{"compound": "tetragonal ZrNbSi2As2", "space_group": "P4mm", "system": "W-for-Zr substitution, substitution level 1/4", "method": "r²SCAN", "unit-cell parameter a [Å]": 3.533, "c-axis lattice parameter [Å]": 8.040, "average distance from the dopant site to its 9 nearest neighbors [Å]": 2.700, "change in average atomic volume [%]": -2.314}
{"compound": "In6NAs5", "space_group": "Cm", "system": "Si substituting for As (site 2 of 3), 1 in 15", "method": "r²SCAN", "unit-cell parameter a [Å]": 7.173, "cell length b [Å]": 12.59, "c-axis lattice parameter [Å]": 7.239, "average distance from the dopant site to its 4 nearest neighbors [Å]": 2.584, "change in average atomic volume [%]": -0.131}